Calculated properties

We ran DFT (PBEsol) on Fe8Co7Ni in Pm-3m and found that its phonon-limited resistivity along the most conductive direction at room temperature is 2.97 μΩ·cm, its average phonon-limited current spin polarization is 97 %, its magnitude of the average transport spin polarization (electron–phonon scattering only) is 97 % and its phonon-limited current spin polarization P, maximized over direction is 97 %.

When MnRhTe in F-43m is calculated with DFT (PBEsol), the phonon-limited resistivity along the most conductive direction at room temperature is 42.81 μΩ·cm, the average phonon-limited current spin polarization is 100 %, the magnitude of the average transport spin polarization (electron–phonon scattering only) is 100 % and the phonon-limited current spin polarization P, maximized over direction is 100 %.

When L10 PdZn in P4/mmm is calculated with DFT (PBEsol), the phonon-limited resistivity along the most conductive direction at room temperature is 2.49 μΩ·cm, the resistivity anisotropy ρ_max/ρ_min is 1.89, the resistivity due to phonon scattering at 77 K, calculated with Ziman's formula is 0.66 μΩ·cm, the temperature coefficient of the phonon-limited resistivity at room temperature is 0.352 % per K, the Drude relaxation time at room temperature is 25.3 fs and the plasma frequency (PBEsol) is 7.30 eV.

We ran DFT (PBEsol) on ScBeSi in P63/mmc and found that its phonon-limited resistivity along the most conductive direction at room temperature is 15.80 μΩ·cm, its resistivity anisotropy ρ_max/ρ_min is 1.14, its resistivity due to phonon scattering at 77 K, calculated with Ziman's formula is 1.20 μΩ·cm, its temperature coefficient of the phonon-limited resistivity at room temperature is 0.428 % per K, its Drude relaxation time at room temperature is 13.2 fs and its plasma frequency (PBEsol) is 4.75 eV.

When KSc4B4O2N in P-3m1 (spin-orbit: if heavy) is calculated with r2SCAN meta-GGA, the phonon-limited resistivity along the most conductive direction at room temperature is 51.37 μΩ·cm, the resistivity anisotropy ρ_max/ρ_min is 12.82, the electrical resistivity due to phonon scattering at 77 K in the Ziman approximation, using r2SCAN with any correction for spin-orbit interaction is 2.90 μΩ·cm, the (1/ρ)(dρ/dT) of the phonon-limited resistivity at room temperature in r2SCAN with any SOC correction is 0.498 % per K, the r2SCAN Drude scattering time τ of electrons at room temperature, including any SOC correction is 12.7 fs and the plasma frequency (r2SCAN, with any SOC correction) is 2.28 eV.

When Sr4NiCu3 in P-6m2 (spin-orbit: if heavy) is calculated with r2SCAN meta-GGA, the phonon-limited resistivity along the most conductive direction at room temperature is 14.62 μΩ·cm, the resistivity anisotropy ρ_max/ρ_min is 1.10, the electrical resistivity due to phonon scattering at 77 K in the Ziman approximation, using r2SCAN with any correction for spin-orbit interaction is 2.90 μΩ·cm, the (1/ρ)(dρ/dT) of the phonon-limited resistivity at room temperature in r2SCAN with any SOC correction is 0.349 % per K, the r2SCAN Drude scattering time τ of electrons at room temperature, including any SOC correction is 26.5 fs and the plasma frequency (r2SCAN, with any SOC correction) is 3.50 eV.

We ran r2SCAN meta-GGA on K2Sc2Se3 in R-3m (spin-orbit: if heavy) and found that its phonon-limited resistivity along the most conductive direction at room temperature is 17.27 μΩ·cm, its resistivity anisotropy ρ_max/ρ_min is 28.45, its electrical resistivity due to phonon scattering at 77 K in the Ziman approximation, using r2SCAN with any correction for spin-orbit interaction is 3.99 μΩ·cm, its (1/ρ)(dρ/dT) of the phonon-limited resistivity at room temperature in r2SCAN with any SOC correction is 0.360 % per K, its r2SCAN Drude scattering time τ of electrons at room temperature, including any SOC correction is 25.1 fs and its plasma frequency (r2SCAN, with any SOC correction) is 2.77 eV.

We ran r2SCAN meta-GGA on Mg2NiBeGe2 in P-4m2 (spin-orbit: if heavy) and found that its phonon-limited resistivity along the most conductive direction at room temperature is 12.42 μΩ·cm, its resistivity anisotropy ρ_max/ρ_min is 2.09, its electrical resistivity due to phonon scattering at 77 K in the Ziman approximation, using r2SCAN with any correction for spin-orbit interaction is 2.26 μΩ·cm, its (1/ρ)(dρ/dT) of the phonon-limited resistivity at room temperature in r2SCAN with any SOC correction is 0.376 % per K, its r2SCAN Drude scattering time τ of electrons at room temperature, including any SOC correction is 11.1 fs and its plasma frequency (r2SCAN, with any SOC correction) is 5.41 eV.

When Hf2TlC MAX phase is calculated with r2SCAN meta-GGA, the phonon-limited resistivity along the most conductive direction at room temperature is 8.57 μΩ·cm, the resistivity anisotropy ρ_max/ρ_min is 6.27, the phonon-limited resistivity at 77 K from the Ziman formula (r2SCAN) is 1.91 μΩ·cm, the r2SCAN phonon-limited TCR at room temperature is 0.384 % per K, the electron transport lifetime τtr at room temperature (Drude model, r2SCAN) is 23.5 fs and the r2SCAN plasma frequency is 4.18 eV.

We ran DFT (PBEsol) on ZrBeC in P63/mmc and found that its phonon-limited resistivity along the most conductive direction at room temperature is 6.27 μΩ·cm, its resistivity anisotropy ρ_max/ρ_min is 1.30, its resistivity due to phonon scattering at 77 K, calculated with Ziman's formula is 0.41 μΩ·cm, its temperature coefficient of the phonon-limited resistivity at room temperature is 0.477 % per K, its Drude relaxation time at room temperature is 38.8 fs and its plasma frequency (PBEsol) is 4.31 eV.

When Sr3Al2Ge2 in Immm is calculated with r2SCAN meta-GGA, the phonon-limited resistivity along the most conductive direction at room temperature is 38.37 μΩ·cm, the resistivity anisotropy ρ_max/ρ_min is 16.78, the phonon-limited resistivity at 77 K from the Ziman formula (r2SCAN) is 10.09 μΩ·cm, the r2SCAN phonon-limited TCR at room temperature is 0.363 % per K, the electron transport lifetime τtr at room temperature (Drude model, r2SCAN) is 14.1 fs and the r2SCAN plasma frequency is 2.33 eV.

We ran DFT (PBEsol) on kagome metal CsTi3Bi5 and found that its phonon-limited resistivity along the most conductive direction at room temperature is 17.85 μΩ·cm, its resistivity anisotropy ρ_max/ρ_min is 26.03, its resistivity due to phonon scattering at 77 K, calculated with Ziman's formula is 4.56 μΩ·cm, its temperature coefficient of the phonon-limited resistivity at room temperature is 0.360 % per K, its Drude relaxation time at room temperature is 12.3 fs and its plasma frequency (PBEsol) is 3.89 eV.

We ran DFT (PBEsol) on Cr2SiB2 in Cmmm and found that its phonon-limited resistivity along the most conductive direction at room temperature is 8.70 μΩ·cm, its resistivity anisotropy ρ_max/ρ_min is 3.16, its resistivity due to phonon scattering at 77 K, calculated with Ziman's formula is 0.71 μΩ·cm, its temperature coefficient of the phonon-limited resistivity at room temperature is 0.476 % per K, its Drude relaxation time at room temperature is 31.0 fs and its plasma frequency (PBEsol) is 3.22 eV.

We ran r2SCAN meta-GGA on Zr2BN in Cmcm (spin-orbit: if heavy) and found that its phonon-limited resistivity along the most conductive direction at room temperature is 25.67 μΩ·cm, its resistivity anisotropy ρ_max/ρ_min is 1.46, its electrical resistivity due to phonon scattering at 77 K in the Ziman approximation, using r2SCAN with any correction for spin-orbit interaction is 2.76 μΩ·cm, its (1/ρ)(dρ/dT) of the phonon-limited resistivity at room temperature in r2SCAN with any SOC correction is 0.440 % per K, its r2SCAN Drude scattering time τ of electrons at room temperature, including any SOC correction is 10.7 fs and its plasma frequency (r2SCAN, with any SOC correction) is 3.79 eV.

When Ti2InB2 in P-6m2 is calculated with r2SCAN meta-GGA, the phonon-limited resistivity along the most conductive direction at room temperature is 11.05 μΩ·cm, the resistivity anisotropy ρ_max/ρ_min is 2.88, the phonon-limited resistivity at 77 K from the Ziman formula (r2SCAN) is 1.29 μΩ·cm, the r2SCAN phonon-limited TCR at room temperature is 0.417 % per K, the electron transport lifetime τtr at room temperature (Drude model, r2SCAN) is 25.3 fs and the r2SCAN plasma frequency is 3.70 eV.

We ran DFT (PBEsol) on MgBeBN in P-3m1 and found that its phonon-limited resistivity along the most conductive direction at room temperature is 31.97 μΩ·cm, its resistivity anisotropy ρ_max/ρ_min is 7.25, its resistivity due to phonon scattering at 77 K, calculated with Ziman's formula is 0.93 μΩ·cm, its temperature coefficient of the phonon-limited resistivity at room temperature is 0.633 % per K, its Drude relaxation time at room temperature is 12.5 fs and its plasma frequency (PBEsol) is 2.95 eV.

When Nb4MoBe2Si in I4/mcm is calculated with DFT (PBEsol), the phonon-limited resistivity along the most conductive direction at room temperature is 57.45 μΩ·cm, the resistivity anisotropy ρ_max/ρ_min is 1.01, the resistivity due to phonon scattering at 77 K, calculated with Ziman's formula is 7.31 μΩ·cm, the temperature coefficient of the phonon-limited resistivity at room temperature is 0.385 % per K, the Drude relaxation time at room temperature is 10.5 fs and the plasma frequency (PBEsol) is 2.85 eV.

When Nd2SbO in P4/nmm is calculated with r2SCAN meta-GGA, the phonon-limited resistivity along the most conductive direction at room temperature is 31.39 μΩ·cm.

When Ti2NbSi in Cmcm is calculated with r2SCAN meta-GGA, the phonon-limited resistivity along the most conductive direction at room temperature is 33.73 μΩ·cm.

When Ni2Cu3Be4Ga in P4/mmm (spin-orbit: if heavy) is calculated with r2SCAN meta-GGA, the phonon-limited resistivity along the most conductive direction at room temperature is 6.45 μΩ·cm, the resistivity anisotropy ρ_max/ρ_min is 1.36, the electrical resistivity due to phonon scattering at 77 K in the Ziman approximation, using r2SCAN with any correction for spin-orbit interaction is 0.89 μΩ·cm, the (1/ρ)(dρ/dT) of the phonon-limited resistivity at room temperature in r2SCAN with any SOC correction is 0.401 % per K, the r2SCAN Drude scattering time τ of electrons at room temperature, including any SOC correction is 13.2 fs and the plasma frequency (r2SCAN, with any SOC correction) is 7.23 eV.

We ran r2SCAN meta-GGA on CsPt9CuSiAs2 in Amm2 and found that its phonon-limited resistivity along the most conductive direction at room temperature is 22.51 μΩ·cm, its resistivity anisotropy ρ_max/ρ_min is 30.56, its phonon-limited resistivity at 77 K from the Ziman formula (r2SCAN) is 7.03 μΩ·cm, its r2SCAN phonon-limited TCR at room temperature is 0.348 % per K, its electron transport lifetime τtr at room temperature (Drude model, r2SCAN) is 13.2 fs and its r2SCAN plasma frequency is 3.26 eV.

When MnCoAl2 in I4/mmm is calculated with DFT (PBEsol), the phonon-limited resistivity along the most conductive direction at room temperature is 25.40 μΩ·cm, the magnitude of the average transport spin polarization (electron–phonon scattering only) is 0.00 % and the phonon-limited current spin polarization P, maximized over direction is 0.00 %.

When CaSc4B4ON2 in P3m1 is calculated with r2SCAN meta-GGA, the phonon-limited resistivity along the most conductive direction at room temperature is 15.62 μΩ·cm.

When Rb3Zn4As4Br in P4/mmm is calculated with r2SCAN meta-GGA, the phonon-limited resistivity along the most conductive direction at room temperature is 22.32 μΩ·cm, the resistivity anisotropy ρ_max/ρ_min is 1268.59, the phonon-limited resistivity at 77 K from the Ziman formula (r2SCAN) is 6.57 μΩ·cm, the r2SCAN phonon-limited TCR at room temperature is 0.348 % per K, the electron transport lifetime τtr at room temperature (Drude model, r2SCAN) is 12.6 fs and the r2SCAN plasma frequency is 3.40 eV.